DFT results

[GGA-PBEsol] CuPSr [P6_3/mmc], substitutional As on the P site, 1 in 8: density of electronic states g(E) within roughly 0.4 eV on either side of the Fermi level = 0.167 states/eV per atom
[r2SCAN meta-GGA] BeTe [F-43m], Fe substituting for Be, 1 in 16 (remark: doubtful: the run may have ended in a false, metastable or unconverged electronic or spin state): ΔE_sub = 1.55 eV
[GGA-PBEsol] InSbO3 [R3m]: atomic volume = 15.7 Å³/atom
[HLE17] Co2Si3 [P-3m1], (0001) surface, 13.9 Å film: E_vac − E_F = 5.82 eV
[GGA-PBEsol] AlCu4Sc [F-43m], neutral interstitial N atom, 24-atom cell: density of electronic states g(E) within roughly 0.4 eV on either side of the Fermi level = 0.327 states/eV per atom
[SCAN+rVV10] BeZn6S4Te3 [Cm], neutral Zn vacancy (site 2 of 6), 28-atom cell, from the pure elements (remark: doubtful: it includes the strain energy of another functional's geometry): formation energy = 2.55 eV
[HISS] BY [Cmcm], (100) surface, 3.5 Å film (remark: doubtful): density of electronic states g(E) within roughly 0.2 eV on either side of the Fermi level = 0.326 states/eV per atom
[HSE06 hybrid DFT] FeSiTa [Pnma]: computed electronic band gap = 0.00 eV
[HSE06 hybrid DFT] BaGeP2 [I-42d], (110) surface, 10.2 Å film: E_vac − E_VBM = 4.46 eV
[r2SCAN meta-GGA] I6In2KY [R3]: computed largest gap near E_F = 2.818 eV, computed energy gap between occupied and unoccupied states = 2.818 eV
[r2SCAN meta-GGA] RbKPb2As2 [P3m1]: length of lattice vector a = 4.322 Å, unit-cell edge length c = 12.78 Å
[r2SCAN meta-GGA] D03 Fe3Ga, substitutional Cu on the Fe site (next to 8 Fe), 1 in 24: length of lattice vector a = 5.796 Å, average of the 8 shortest interatomic distances from the doping site = 2.489 Å, ΔV_atom/V_atom = 0.078 %
[r2SCAN meta-GGA] Zn7Al [C2/m], neutral Zn vacancy (next to 12 Zn), 32-atom cell, Al-rich (remark: doubtful): formation energy = 0.30 eV
[r2SCAN meta-GGA] MgCdHg2Te4 [R3m]: m_e* = 0.04 m_0
[HISS] MnO2 [I4/m], (110) surface, 13.7 Å film (remark: not the ground state): E_vac − E_VBM = 9.33 eV
[HSE06 hybrid DFT] S4TeZr, neutral Te on the Zr site in a sheet, 36-atom cell: electron affinity χ = 4.68 eV